Simulation summary

Within DFT-HSE06, Zr in place of Ti at the interface of Ti5Si3(10-11) on Si(001) (1.69×10¹⁴ per cm²) (remark: the contact is strongly strained; an idealized interface; the same calculation in r2SCAN failed its lab check) is found to have a ΔE$_{seg}$ (Ti$_{5}$Si$_{3}$ bulk → interface) of -0.31 eV.
Within DFT-r2SCAN, Te in place of Si at the interface of TiSi(010) on Si(110) (1.59×10¹⁴ per cm²) (remark: the contact is strongly strained; an idealized interface; this method failed its lab check) is found to have an energy change on moving the impurity from bulk silicon to the interface of -2.53 eV, a ΔE$_{seg}$ (TiSi bulk → interface) of -2.85 eV and a solute partitioning energy from silicon into TiSi of 0.32 eV.
Al(001) contact on As-terminated GaAs(001) with an interfacial H interstitial (1.56×10¹⁴ per cm²) was studied in DFT-HSE06 (remark: an idealized interface; the same calculation in r2SCAN failed its lab check on Si and Ge), where its ΔE$_{seg}$ (GaAs bulk → interface) equals -1.88 eV, its energy change on moving the impurity from bulk aluminum to the interface equals -0.62 eV, its dopant energy in bulk Al relative to bulk GaAs equals -1.26 eV and its ΔSBH for electrons (doped − undoped) equals 0.01 eV.
the Zn-on-Al or Zn-on-Ga substitutional defect at the interface of AlN on (0001) GaN (2.85×10¹⁴ per cm²) was studied in DFT-HSE06, where its ΔE$_{seg}$ (GaN bulk → interface) equals -0.04 eV, its ΔE$_{seg}$ (AlN bulk → interface) equals -0.19 eV and its partitioning energy (bulk AlN minus bulk GaN) equals 0.14 eV.
Within DFT-r2SCAN, N in place of Si at the interface of NiSi(010) on Si(001) (0.84×10¹⁴ per cm²) (remark: another sort of site lies lower; a nearly equal site gives another shift; an idealized interface; this method failed its lab check) is found to have an energy change on moving the impurity from bulk silicon to the interface of -2.13 eV, a ΔE$_{seg}$ (NiSi bulk → interface) of -3.35 eV and a ΔSBH for electrons (doped − undoped) of 0.06 eV.
Within DFT-HSE06, O_i at the GaAs/Ge(001) heterointerface (1.55×10¹⁴ per cm²) (remark: a nearly equal site gives another shift) is found to have an energy change on moving the impurity from bulk germanium to the interface of -0.11 eV, a ΔE$_{seg}$ (GaAs bulk → interface) of -0.55 eV, a solute partitioning energy from germanium into GaAs of 0.44 eV and a change in the band offsets of GaAs relative to Ge of 0.08 eV.
Within DFT-HSE06, N in place of Si at the interface of C49-TiSi2(021) on Si(110) (1.19×10¹⁴ per cm²) (remark: another sort of site lies lower; the contact is strongly strained; the reference site may not be converged; a lone dopant may differ; an idealized interface; the same calculation in r2SCAN failed its lab check) is found to have an impurity segregation energy at the interface with respect to the C49-TiSi$_{2}$ bulk of -2.08 eV.
Zn substituting for Ga at the HfN(111)/GaN(0001) interface (2.85×10¹⁴ per cm²) was studied in DFT-r2SCAN (remark: another sort of site lies lower; the reference site may not be converged; a lone dopant may differ; an idealized interface; this method failed its lab check on Si and Ge), where its ΔE$_{seg}$ (GaN bulk → interface) equals -1.15 eV.
Ru in place of Ni at the interface of NiSi(010) on Si(001) (1.69×10¹⁴ per cm²) was studied in DFT-r2SCAN (remark: an idealized interface; this method failed its lab check), where its ΔE$_{seg}$ (NiSi bulk → interface) equals -0.35 eV and its ΔSBH for electrons (doped − undoped) equals 0.08 eV.
interstitial F at the TiSi(010)/Si(110) interface (1.59×10¹⁴ per cm²) was studied in DFT-HSE06 (remark: another sort of site lies lower; the contact is strongly strained; an idealized interface; the same calculation in r2SCAN failed its lab check), where its energy change on moving the impurity from bulk silicon to the interface equals -1.79 eV, its ΔE$_{seg}$ (TiSi bulk → interface) equals -3.19 eV and its solute partitioning energy from silicon into TiSi equals 1.40 eV.
Within DFT-HSE06, O as an interstitial at the interface of NiGe(001) on Ge(001) (1.03×10¹⁴ per cm²) (remark: another sort of site lies lower; the contact is strongly strained; an idealized interface; the same calculation in r2SCAN failed its lab check) is found to have an energy change on moving the impurity from bulk germanium to the interface of -1.01 eV, a ΔE$_{seg}$ (NiGe bulk → interface) of -2.50 eV and a solute partitioning energy from germanium into NiGe of 1.50 eV.
the Sn-on-Al or Sn-on-Ga substitutional defect at the interface of AlAs on (001) GaAs (0.78×10¹⁴ per cm²) was studied in DFT-r2SCAN, where its ΔE$_{seg}$ (GaAs bulk → interface) equals 0.07 eV and its ΔE$_{seg}$ (AlAs bulk → interface) equals -0.01 eV.
interfacial Pt_W in WSi$_{2}$(110)/Si(001) (1.12×10¹⁴ per cm²) was studied in DFT-HSE06 (remark: another sort of site lies lower; an idealized interface; the same calculation in r2SCAN failed its lab check), where its ΔE$_{seg}$ (WSi$_{2}$ bulk → interface) equals -2.68 eV and its ΔSBH for electrons (doped − undoped) equals -0.01 eV.
substitutional In on Ge or Si sites at the Si$_{0.5}$Ge$_{0.5}$/Si(001) interface (1.69×10¹⁴ per cm²) was studied in DFT-HSE06 (remark: the alloy is an ordered stand-in), where its energy change on moving the impurity from bulk silicon to the interface equals -0.32 eV, its ΔE$_{seg}$ (Si$_{0.5}$Ge$_{0.5}$ bulk → interface) equals 0.06 eV and its solute partitioning energy from silicon into Si$_{0.5}$Ge$_{0.5}$ equals -0.38 eV.
Si in place of Ga or In at the interface of In0.25Ga0.75As on GaAs(001) (1.56×10¹⁴ per cm²) was studied in DFT-HSE06, where its ΔE$_{seg}$ (GaAs bulk → interface) equals -0.07 eV, its ΔE$_{seg}$ (In$_{0.25}$Ga$_{0.75}$As bulk → interface) equals 0.02 eV and its partitioning energy (bulk In$_{0.25}$Ga$_{0.75}$As minus bulk GaAs) equals -0.09 eV.
B in place of Ga or In at the interface of In0.5Ga0.5As on InP(001) (1.43×10¹⁴ per cm²) was studied in DFT-r2SCAN, where its ΔE$_{seg}$ (InP bulk → interface) equals -0.11 eV, its ΔE$_{seg}$ (In$_{0.5}$Ga$_{0.5}$As bulk → interface) equals -0.17 eV, its partitioning energy (bulk In$_{0.5}$Ga$_{0.5}$As minus bulk InP) equals 0.06 eV and its change in band lineup (In$_{0.5}$Ga$_{0.5}$As minus InP) equals 0.00 eV.
P_Si substitutional defect at the Si(110)-SiO$_{2}$ interface, abrupt-interface model (1.59×10¹⁴ per cm²) was studied in DFT-r2SCAN (remark: a nearly equal site gives another shift; an idealized interface; this method failed its lab check), where its energy change on moving the impurity from bulk silicon to the interface equals 0.00 eV.
Al in place of Ge or Si at the interface of Si0.5Ge0.5 on Si(110) (0.6×10¹⁴ per cm²) was studied in DFT-r2SCAN (remark: the alloy is an ordered stand-in), where its energy change on moving the impurity from bulk silicon to the interface equals -0.28 eV and its ΔE$_{seg}$ (Si$_{0.5}$Ge$_{0.5}$ bulk → interface) equals 0.03 eV.
Within DFT-HSE06, indium replacing silicon at the interface between ScSi(010) and Si(001) (1.69×10¹⁴ per cm²) (remark: a nearly equal site gives another shift; the reference site may not be converged; a lone dopant may differ; an idealized interface; the same calculation in r2SCAN failed its lab check) is found to have an energy change on moving the impurity from bulk silicon to the interface of -1.13 eV, a ΔE$_{seg}$ (ScSi bulk → interface) of -0.90 eV and a solute partitioning energy from silicon into ScSi of -0.24 eV.
Within DFT-HSE06, substitutional La on the Si site at the 4H-SiC(0001)/SiO$_{2}$ interface (1.74×10¹⁴ per cm²) (remark: the reference site may not be converged; an idealized interface; this method failed its lab check) is found to have a segregation energy referenced to the 4H-SiC interior (negative favours the interface) of -5.26 eV.
In in place of Ga at the interface of Pd(001) on GaAs(001) (0.78×10¹⁴ per cm²) was studied in DFT-r2SCAN (remark: an idealized interface; this method failed its lab check on Si and Ge), where its ΔE$_{seg}$ (GaAs bulk → interface) equals -0.08 eV and its ΔSBH for electrons (doped − undoped) equals 0.02 eV.
antimony occupying the silicon site at the interface of GaP grown on (001)-oriented silicon (1.69×10¹⁴ per cm²) was studied in DFT-r2SCAN, where its energy change on moving the impurity from bulk silicon to the interface equals 0.03 eV.
Within DFT-HSE06, the Sb-on-As substitutional defect at the interface of AlAs on (001)-oriented GaAs (1.56×10¹⁴ per cm²) is found to have a ΔE$_{seg}$ (GaAs bulk → interface) of 0.00 eV, a ΔE$_{seg}$ (AlAs bulk → interface) of -0.27 eV, a partitioning energy (bulk AlAs minus bulk GaAs) of 0.27 eV and a change in band lineup (AlAs minus GaAs) of 0.00 eV.
interfacial Zr_Ni in NiSi(100)/Si(111) (1.3×10¹⁴ per cm²) was studied in DFT-HSE06 (remark: another sort of site lies lower; the contact is strongly strained; an idealized interface; the same calculation in r2SCAN failed its lab check), where its ΔE$_{seg}$ (NiSi bulk → interface) equals -1.27 eV.
Al/Ge junction, Al(001) on Ge(001), with substitutional As on the Ge site at the interface (1.55×10¹⁴ per cm²) was studied in DFT-r2SCAN (remark: the reference site may not be converged; an idealized interface; this method failed its lab check), where its energy change on moving the impurity from bulk germanium to the interface equals -0.86 eV.
Within DFT-r2SCAN, P in place of Ge at the interface of GaAs on Ge(001) (1.55×10¹⁴ per cm²) is found to have an energy change on moving the impurity from bulk germanium to the interface of -0.18 eV.
Within DFT-HSE06, gallium replacing silicon at the interface between PtSi(110) and Si(111) (1.3×10¹⁴ per cm²) (remark: an idealized interface; the same calculation in r2SCAN failed its lab check) is found to have an energy change on moving the impurity from bulk silicon to the interface of -1.48 eV, a ΔE$_{seg}$ (PtSi bulk → interface) of -0.12 eV, a solute partitioning energy from silicon into PtSi of -1.36 eV and a ΔSBH for electrons (doped − undoped) of 0.09 eV.
substitutional Al on the Si site at the 4H-SiC(0001)/SiO$_{2}$ interface (1.74×10¹⁴ per cm²) was studied in DFT-HSE06 (remark: an idealized interface; this method failed its lab check), where its segregation energy referenced to the 4H-SiC interior (negative favours the interface) equals -0.49 eV.
Within DFT-HSE06, erbium substitution for cobalt at the seven-fold CoSi$_{2}$(001)/Si(001) interface (1.69×10¹⁴ per cm²) (remark: another sort of site lies lower; the contact is strongly strained; a lone dopant may differ; an idealized interface; the same calculation in r2SCAN failed its lab check) is found to have a ΔE$_{seg}$ (CoSi$_{2}$ bulk → interface) of -4.07 eV.
carbon replacing silicon at the interface between NiSi(212) and Si(001) (1.69×10¹⁴ per cm²) was studied in DFT-r2SCAN (remark: another sort of site lies lower; the contact is strongly strained; an idealized interface; this method failed its lab check), where its energy change on moving the impurity from bulk silicon to the interface equals -0.33 eV, its ΔE$_{seg}$ (NiSi bulk → interface) equals -2.29 eV and its solute partitioning energy from silicon into NiSi equals 1.96 eV.
selenium replacing silicon at the interface between NiSi(100) and Si(111) (1.3×10¹⁴ per cm²) was studied in DFT-HSE06 (remark: the contact is strongly strained; an idealized interface; the same calculation in r2SCAN failed its lab check), where its energy change on moving the impurity from bulk silicon to the interface equals -1.68 eV, its ΔE$_{seg}$ (NiSi bulk → interface) equals -1.20 eV and its solute partitioning energy from silicon into NiSi equals -0.48 eV.
Within DFT-HSE06, Ga in place of Si at the interface of TiN(001) on Si(001) (1.35×10¹⁴ per cm²) (remark: an idealized interface; the same calculation in r2SCAN failed its lab check) is found to have an energy change on moving the impurity from bulk silicon to the interface of -1.45 eV.